Calculated properties

layered hexagonal (held flat) Al<sub>0.75</sub>Sc<sub>0.25</sub>N with compensating vacancies on 2.08% of the cation sites and on 2.08% of the N sites, stress-free, one quasi-random Al35Sc12N47 cell
functional: r²SCAN+rVV10
a: 3.391 Å
unit-cell dimension along the c axis: 4.265 Å

layered hexagonal phase of AlN containing zinc at 16.7% and titanium at 16.7% of the cation sites, constrained to stay flat, clamped to the wurtzite phase's (0001) plane at +3% biaxial strain, one quasi-random Al32Zn8Ti8N48 cell
functional: r2SCAN
remark: not checked against measurements
a: 3.263 Å
unit-cell dimension along the c axis: 4.368 Å

perovskite SrZrO<sub>3</sub> with 1 substitutional Sc_Zr and 1 interstitial H in 8 formula units, lowest arrangement found, stress-free, space group P1, pseudocubic axes a ≤ b ≤ c
functional: PBEsol
remark: not checked against measurements
lattice constant a: 4.078 Å
b-axis lattice constant: 4.096 Å
length of lattice vector c: 4.100 Å
V<sub>cell</sub>/Z: 68.47 Å^3
mean interoctahedral B–X–B bond angle: 154.6 degrees
maximum lattice angle deviation from 90°: 0.7 degrees

Ga/Lu co-doped rocksalt AlN with 4.17% Ga and 4.17% Lu on the cation sites, stress-free, one quasi-random Al44Ga2Lu2N48 cell
functional: r²SCAN+rVV10
remark: not checked against measurements
a: 4.083 Å

h-BN-like ZnO with 41.7% Ca substitution on the cation sublattice, layers constrained to be planar, stress-free, one quasi-random Zn28Ca20O48 cell
functional: r2SCAN
remark: not checked against measurements
a: 3.647 Å
unit-cell dimension along the c axis: 4.636 Å

zb-ZnO with 8.33% Se on the anion sublattice, stress-free, Zn48O44Se4 cell
functional: r2SCAN
remark: not checked against measurements
a: 4.637 Å

HfO<sub>2</sub> (polar orthorhombic, No. 29) doped with Y on 6.25% of cation sites and H on 3.12% of anion sites, stress-free, one quasi-random Hf30Y2O62H2 cell
functional: HSE06
remark: not checked against measurements
a: 5.253 Å
b lattice parameter: 5.048 Å
unit-cell dimension along the c axis: 5.082 Å

ZB AlN containing 12.5% lithium and 12.5% tantalum (cation basis), stress-free, one quasi-random Al36Li6Ta6N48 cell
functional: PBEsol
remark: not checked against measurements
a: 4.451 Å

layered hexagonal (held flat) BeO with Zn on 41.7% of the cation sites, stress-free, one quasi-random Be28Zn20O48 cell
functional: r²SCAN+rVV10
remark: not checked against measurements
a: 2.993 Å
unit-cell dimension along the c axis: 4.686 Å

h-BN-like GaN with 33.3% Gd substitution on the cation sublattice, layers constrained to be planar, clamped to the wurtzite phase's (0001) plane at +2% biaxial strain, one quasi-random Ga32Gd16N48 cell
functional: r2SCAN
remark: not checked against measurements
a: 3.481 Å
unit-cell dimension along the c axis: 5.147 Å

Zn<sub>0.67</sub>Mg<sub>0.33</sub>O in the sodium chloride structure with Li occupying 4.17% of the cation positions and 2.08% of the O positions left vacant to balance the charge, stress-free, one quasi-random Zn30Mg16Li2O47 cell
functional: PBEsol
remark: not checked against measurements
a: 4.243 Å

Ge-doped rock-salt MgO with 2 Mg vacancies (2 Ge for Mg in 16 formula units), lowest arrangement found, stress-free, space group P4/mmm, pseudocubic axes a ≤ b ≤ c
functional: LDA
remark: not checked against measurements
lattice constant a: 4.086 Å
b-axis lattice constant: 4.182 Å
length of lattice vector c: 4.182 Å
V<sub>cell</sub>/Z: 17.86 Å^3

Ge-substituted Pca2₁ Hf<sub>0.75</sub>Zr<sub>0.25</sub>O<sub>2</sub>, 3.12% of cation sites, stress-free, one quasi-random Hf23Zr8GeO64 cell
functional: HSE06
remark: not checked against measurements
a: 5.267 Å
b lattice parameter: 5.029 Å
unit-cell dimension along the c axis: 5.061 Å

Ga/Y co-doped rocksalt AlN with 4.17% Ga and 4.17% Y on the cation sites, stress-free, one quasi-random Al44Ga2Y2N48 cell
functional: PBEsol
remark: not checked against measurements
a: 4.101 Å

layered hexagonal phase of Al<sub>0.67</sub>Sc<sub>0.33</sub>N containing magnesium at 4.17% and titanium at 4.17% of the cation sites, constrained to stay flat, stress-free, one quasi-random Al28Sc16Ti2Mg2N48 cell
functional: r²SCAN+rVV10
remark: not checked against measurements
a: 3.449 Å
unit-cell dimension along the c axis: 4.288 Å

ZB AlN containing 8.33% strontium and 8.33% silicon (cation basis), stress-free, one quasi-random Al40Sr4Si4N48 cell
functional: LDA
remark: not checked against measurements
a: 4.413 Å

calcium- and niobium-codoped wurtzite GaN, with 25% and 12.5% of cation sites occupied, respectively, stress-free, one quasi-random Ga30Ca12Nb6N48 cell
functional: HSE06
remark: not checked against measurements
a: 3.366 Å
unit-cell dimension along the c axis: 5.447 Å

(Zn, O)-codoped zb-Al<sub>0.67</sub>Sc<sub>0.33</sub>N (Zn on 4.17% of cation sites, O on 4.17% of anion sites), stress-free, one quasi-random Al30Sc16Zn2N46O2 cell
functional: r²SCAN+rVV10
remark: not checked against measurements
a: 4.537 Å

(Mg, Sb) co-doped rutile TiO<sub>2</sub> with 1 Mg and 2 Sb on Ti sites in 16 formula units, lowest arrangement found, stress-free, space group P1, the ideal rutile cell's axes a ≤ b
functional: PBEsol
remark: not checked against measurements; the rutile cell can't hold a distortion that may lower it
lattice constant a: 4.617 Å
b-axis lattice constant: 4.621 Å
length of lattice vector c: 2.972 Å
V<sub>cell</sub>/Z: 31.70 Å^3
maximum lattice angle deviation from 90°: 0.2 degrees

h-BN-like ZnO with 8.33% Ca substitution on the cation sublattice, layers constrained to be planar, clamped to the wurtzite phase's (0001) plane at +1% biaxial strain, one quasi-random Zn44Ca4O48 cell
functional: r²SCAN+rVV10
remark: not checked against measurements
a: 3.304 Å
unit-cell dimension along the c axis: 4.771 Å

h-BN-like ZnS with 50% Cd substitution on the cation sublattice, layers constrained to be planar, stress-free, one quasi-random Zn24Cd24S48 cell
functional: LDA
remark: not checked against measurements
a: 4.112 Å
unit-cell dimension along the c axis: 5.619 Å

rock-salt Zn<sub>0.67</sub>Mg<sub>0.33</sub>O with 8.33% La substitution and 4.17% compensating cation vacancies (both per cation site), stress-free, one quasi-random Zn26Mg16La4O48 cell
functional: PBEsol
remark: not checked against measurements
a: 4.356 Å

CdS (space group F-43m)
functional: RPBE
lattice constant a: 6.008 Å
expt.: a = 5.832 Å (cubic, 300 K)

layered hexagonal (held flat) GaN with Mg on 8.33% of the cation sites and Si on 8.33% of the cation sites, clamped to the wurtzite phase's (0001) plane at -2% biaxial strain, one quasi-random Ga40Mg4Si4N48 cell
functional: r2SCAN
remark: not checked against measurements
a: 3.113 Å
unit-cell dimension along the c axis: 5.413 Å